Calculated properties

formula	system	theory	remark	result
methyl-terminated amorphous SiO2 with residual OH (2.8 Si-CH3 and 1.4 OH per nm²), a model of SiOCH	reaction [C10H22Si]H* + RuO4 → [C10H22Si]ORuO2(OH)* at a full inhibitor layer of (dimethylamino)dimethyl(octyl)silane (bound by SiMe2(nOct)(NMe2) + H* → SiC10H23* + C2H7N; 0.7 per nm²), in-plane cell area 1.45 nm²	HSE06-D3(BJ)//r2SCAN+rVV10	not checked against measurements; its electronic state is in doubt; one patch of a glass that a learned potential made; the slab may have a lower form	transition-state energy (relative to the separated reactants) 0.45 eV; activation barrier (from the adsorbed state) 0.91 eV
non-crystalline TiO2 with 4.1 surface OH groups per square nanometer	reaction O-H* + HfCl4 → O-HfCl3* + HCl at a full inhibitor layer of 3-hexyne (bound by hexyne + H* → C6H11*; 2.7 per nm²), in-plane cell area 1.46 nm²	rev-vdW-DF2//r2SCAN+rVV10	not checked against measurements; a higher saddle may lie on the way; an unconfirmed saddle; one patch of a glass that a learned potential made	transition-state energy (relative to the separated reactants) -0.77 eV; activation barrier (from the adsorbed state) 0.81 eV; shift of the transition-state energy by the inhibitor (inhibited less uninhibited surface, each at its best site) 0.41 eV
non-crystalline Al2O3 with 7.2 surface OH groups per square nanometer	reaction MoCl5 → MoCl4* + Cl* at a full inhibitor layer of butanoic acid (bound by nPrCOOH + OH* → C4H7O2* + H2O; 4.5 per nm²), in-plane cell area 1.11 nm²	HSE06-D3(BJ)//r2SCAN+rVV10	not checked against measurements; from a constrained structure, not a true saddle; one patch of a glass that a learned potential made; the slab has a lower form	transition-state energy (relative to the separated reactants) 2.62 eV; activation barrier (from the adsorbed state) 3.20 eV; shift of the transition-state energy by the inhibitor (inhibited less uninhibited surface, each at its best site) 4.58 eV
hydrogenated amorphous silicon carbonitride (SiCN:H) with 39% H (modelled as Si36N22C28H54)	reaction Si-H + H2 → Si-H + H2 of one molecule with one Si-H bond, at one 1.5 Å bond picked as typical, with the attacked Si bonded to 1 H, 1 N and 2 C, and the leaving H to 1 Si	PBE0-D3(BJ) on r2SCAN+rVV10 geometries	barely checked against measurements; the glass is a bond-switching model; other bonds change too; probably about 0.2 eV too low, to judge by coupled cluster on molecules	transition-state energy (relative to the free gas and the empty glass) 2.52 eV; activation barrier (from the molecule's lowest state beside the bond) 2.63 eV
bare Mo(110) slab	reaction SiH2(NEt2)2 → C8H21N2Si* + H* (by C-H scission; SiH2(NEt2)2 = bis(diethylamino)silane) at a full inhibitor layer of butanethiol (bound by BuSH → C4H9S* + ½ H2; 5.9 per nm²), less one molecule per cell,, in-plane cell area 1.54 nm²	rev-vdW-DF2//r2SCAN+rVV10	not checked against measurements; an unconfirmed saddle	transition-state energy (relative to the separated reactants) 1.27 eV; activation barrier (from the adsorbed state) 1.76 eV; shift of the transition-state energy by the inhibitor (inhibited less uninhibited surface, each at its best site) 3.84 eV
bare Ru(0001) slab	reaction CoCp(CO)2 → Co(C5H5)(CO)* + CO* (CoCp(CO)2 = dicarbonyl(cyclopentadienyl)cobalt) at a full inhibitor layer of (dimethylamino)trimethylsilane (bound by SiMe3(NMe2) → SiC5H14N* + ½ H2; 1.9 per nm²), less one molecule per cell,, in-plane cell area 1.57 nm²	rev-vdW-DF2//r2SCAN+rVV10	not checked against measurements	transition-state energy (relative to the separated reactants) -2.76 eV
bare W(110)	reaction HfCpCl3 → C5H4Cl3Hf* + H* (by C-H scission; HfCpCl3 = trichloro(cyclopentadienyl)hafnium) at a full inhibitor layer of acetic acid (bound by AcOH → C2H3O2* + ½ H2; 7.4 per nm²), less one molecule per cell,, 1.48 nm² cell	optB88-vdW//r2SCAN+rVV10	not checked against measurements; from a constrained structure, not a true saddle	transition-state energy (relative to the separated reactants) 3.38 eV; activation barrier (from the adsorbed state) 3.92 eV; shift of the transition-state energy by the inhibitor (inhibited less uninhibited surface, each at its best site) 5.58 eV
non-crystalline HfO2	reaction Hf-O + NH3 → Hf-NH2 + H-O of one molecule with one Hf-O bond, a single typical 2.25 Å bond between the attacked Hf (bound to 6 O) and the leaving O (bound to 3 Hf, angles to the bond 106° and 140°)	r2SCAN+rVV10	barely checked against measurements; a learned potential made the glass; other bonds change too; probably about 0.2 eV too low, to judge by coupled cluster on molecules; the search is unsure in glasses with a metal; the attacked bond doesn't fully break	transition-state energy (relative to the free gas and the empty glass) 2.42 eV
porous organosilicate glass (SiCOH) with two methyl groups to three Si (modelled as Si27C18O45H54)	reaction Si-O + H2 → Si-H + H-O of one molecule with one Si-O bond, at one 1.64 Å bond picked for a low transition state and for a low product, with the attacked Si bonded to 3 O and 1 C, and the leaving O to 2 Si at an angle of 128° to the bond	r2SCAN on r2SCAN+rVV10 geometries	barely checked against measurements; the glass is a bond-switching model; probably about 0.2 eV too low, to judge by coupled cluster on molecules	transition-state energy (relative to the free gas and the empty glass) 2.57 eV; activation barrier (from the molecule's lowest state beside the bond) 2.44 eV
a-Si3N4 with an areal density of 4.3 per nm² for NH2 and 4.3 per nm² for NH	reaction [CHO2]* + Mo(CO)6 → [CHO2]Mo(CO)5* + CO at a full inhibitor layer of HCOOH (bound by HCOOH + NH2* → CHO2* + NH3; 4.3 per nm²), in-plane cell area 1.16 nm²	ωB97M-V//r2SCAN+rVV10	not checked against measurements; an unconfirmed saddle; its edge-sharing tetrahedra may be unusually reactive; one patch of a glass that a learned potential made; the slab has a lower form	transition-state energy (relative to the separated reactants) 0.75 eV; activation barrier (from the adsorbed state) 1.37 eV
amorphous GeS2	reaction Ge-S + H2O → Ge-OH + H-S of one molecule with one Ge-S bond, at one 2.14 Å bond picked for a low transition state and for a low product, with the attacked Ge bonded to 3 S, and the leaving S to 2 Ge at an angle of 100° to the bond	PBE0-D3(BJ) on r2SCAN+rVV10 geometries	barely checked against measurements; a learned potential made the glass; probably about 0.2 eV too low, to judge by coupled cluster on molecules; the attacked bond doesn't fully break	transition-state energy (relative to the free gas and the empty glass) -0.06 eV; activation barrier (from the molecule's lowest state beside the bond) 1.35 eV
organosilicate glass (SiCOH) with 25% of the bridging O atoms replaced by CH2 (Si32C16O48H32 supercell)	reaction Si-O + HCl → Si-Cl + H-O of one molecule with one Si-O bond, single typical site: bond length 1.62 Å, Si under attack with 3 O and 1 C neighbors, departing O with 2 Si neighbors and a bond angle of 142°	r2SCAN on r2SCAN+rVV10 geometries	barely checked against measurements; the glass is a bond-switching model; probably about 0.2 eV too low, to judge by coupled cluster on molecules; the highest of 2 saddles; the attacked bond doesn't fully break; a higher saddle may lie on the way	transition-state energy (relative to the free gas and the empty glass) 2.20 eV; activation barrier (from the molecule's lowest state beside the bond) 2.20 eV
bare Co(0001) slab	reaction MoOCl4 → MoOCl3* + Cl*, in-plane cell area 0.84 nm²	r2SCAN+rVV10	this method missed its lab check on barriers; a lower path may exist; its electronic state is in doubt	transition-state energy (relative to the separated reactants) -4.01 eV
clean Si(001)-(2×1) surface with rebonded SB step edges	reaction SiH3CH3(g) → SiH2CH3* + H* (dissociative adsorption) at two neighbouring rebonded atoms at a step's foot (bare Si and bare Si), in-plane supercell area 4.73 nm²	rev-vdW-DF2//r2SCAN+rVV10	r2SCAN+rVV10 missed its lab check on barriers; the steps were kept buckled, though a level form with spins is lower in some methods	transition-state energy (relative to the separated reactants) -0.33 eV
amorphous SiOₓ with x = 1.5 (modelled as Si44O66)	reaction Si-O + HF → Si-F + H-O of one molecule with one Si-O bond, at one 1.63 Å bond picked as typical, with the attacked Si bonded to 3 O and 1 Si, and the leaving O to 2 Si at an angle of 137° to the bond	rev-vdW-DF2 on r2SCAN+rVV10 geometries	barely checked against measurements; the glass is a bond-switching model; probably about 0.2 eV too low, to judge by coupled cluster on molecules	transition-state energy (relative to the free gas and the empty glass) 0.95 eV; activation barrier (from the molecule's lowest state beside the bond) 1.44 eV
bare Cu(111) slab	reaction Hf(NMe2)4 → C8H23HfN4* + H* (by C-H scission; Hf(NMe2)4 = tetrakis(dimethylamido)hafnium) at a full inhibitor layer of hexanethiol (bound by HexSH → C6H13S* + ½ H2; 6.1 per nm²), in-plane cell area 1.48 nm²	optB88-vdW//r2SCAN+rVV10	not checked against measurements; a surface atom is drawn up, over an unknown barrier; an inhibitor lifts off the surface, over an unknown barrier; from a constrained structure, not a true saddle; includes a rearrangement of the surface	transition-state energy (relative to the separated reactants) 3.02 eV; activation barrier (from the adsorbed state) 3.65 eV
clean TiN(100)	reaction [C5H4N]* + Mo(NtBu)2(NMe2)2 → NMe2* + [C5H4N]Mo(NtBu)2(NMe2)* (Mo(NtBu)2(NMe2)2 = bis(tert-butylimido)bis(dimethylamido)molybdenum) at a full inhibitor layer of pyridine (bound by pyridine → C5H4N* + ½ H2; 4.5 per nm²), less one molecule per cell,, in-plane cell area 1.78 nm²	r2SCAN+rVV10	not checked against measurements; from a constrained structure, not a true saddle	transition-state energy (relative to the separated reactants) 3.29 eV; activation barrier (from the adsorbed state) 4.03 eV
W native oxide, modeled as a-WO3 with 4.1 OH/nm²	reaction O-H* + Ru(tmm)(CO)3 → O-Ru(CO)3(tmm·H)* (Ru(tmm)(CO)3 = tricarbonyl(trimethylenemethane)ruthenium) at a full inhibitor layer of butylphosphonic acid (bound by BuPO3H2 + OH* → PC4H10O3* + H2O; 1.4 per nm²), in-plane cell area 1.46 nm²	r2SCAN+rVV10	not checked against measurements; one patch of a glass that a learned potential made	transition-state energy (relative to the separated reactants) 0.01 eV; activation barrier (from the adsorbed state) 0.75 eV; shift of the transition-state energy by the inhibitor (inhibited less uninhibited surface, each at its best site) -0.21 eV; reaction energy (from the separated reactants to the adsorbed products) -1.00 eV
AlN(0001) with a mixed 3:1 NH2:NH3 termination, one group on every top Al atom	reaction N-H* + MoCl5 → N-MoCl4* + HCl, in-plane cell area 1.00 nm²	optB88-vdW//r2SCAN+rVV10	r2SCAN+rVV10 missed its lab check on barriers; a lower path may exist; a proton moves first, over the path's highest saddle; other bonds change too; the polar slab has an unscreened field	transition-state energy (relative to the separated reactants, after a proton's move) -0.65 eV
hydroxylated monoclinic ZrO2(-111), with 4.5 bridging OH per nm²	reaction O-H* + Ru(EtCp)2 → O-Ru(EtCp)* + EtCpH (Ru(EtCp)2 = bis(ethylcyclopentadienyl)ruthenium) at a full inhibitor layer of butylphosphonic acid (bound by BuPO3H2 + OH* → PC4H10O3* + H2O; 4.5 per nm²), 1.33 nm² cell	ωB97M-V//r2SCAN+rVV10	not checked against measurements; from a constrained structure, not a true saddle; the reference layer relaxed to a lower form	transition-state energy (relative to the separated reactants) 9.35 eV; activation barrier (from the adsorbed state) 10.32 eV; shift of the transition-state energy by the inhibitor (inhibited less uninhibited surface, each at its best site) 8.34 eV
amorphous MoO3 with 4.1 OH/nm² (model of the native oxide on Mo)	reaction Mo(cht)(CO)3 → Mo(cht)(CO)2* + CO (Mo(cht)(CO)3 = tricarbonyl(cycloheptatriene)molybdenum), in-plane cell area 1.46 nm²	HSE06-D3(BJ)//r2SCAN+rVV10	r2SCAN+rVV10 missed its lab check on barriers; from a constrained structure, not a true saddle; one patch of a glass that a learned potential made	transition-state energy (relative to the separated reactants) -0.48 eV
native-oxide model for ruthenium consisting of a disordered RuO2 layer on Ru(0001) with 3.8 OH per square nanometre	reaction MoCl5 → MoCl4* + Cl*, in-plane cell area 1.57 nm²	r2SCAN+rVV10	this method missed its lab check on barriers; a lower path may exist; one patch of a glass that a learned potential made; other bonds change too	transition-state energy (relative to the separated reactants) -2.25 eV
non-crystalline Ta2O5 with 4.7 surface OH groups per square nanometer	reaction O-H* + Ru(tmm)(CO)3 → O-Ru(CO)3(tmm·H)* (Ru(tmm)(CO)3 = tricarbonyl(trimethylenemethane)ruthenium) at a full inhibitor layer of acetylacetone (enol) (bound by Hacac + OH* → C5H7O2* + H2O; 3.1 per nm²), in-plane cell area 1.27 nm²	rev-vdW-DF2//r2SCAN+rVV10	not checked against measurements; one patch of a glass that a learned potential made; the slab has a lower form	transition-state energy (relative to the separated reactants) 1.30 eV; activation barrier (from the adsorbed state) 1.92 eV; shift of the transition-state energy by the inhibitor (inhibited less uninhibited surface, each at its best site) 0.96 eV; reaction energy (from the separated reactants to the adsorbed products) 0.26 eV
(111) surface of germanium with every outermost atom terminated by a single fluorine atom	etch step (*Ge)3GeF + HF(g) → (*Ge)2GeF2 + *GeH (HF breaking the Ge-Ge back bond), A_cell = 1.25 nm²	r2SCAN+rVV10	this method missed its lab check on barriers; a structure isn't fully relaxed	transition-state energy (relative to the separated reactants) 1.46 eV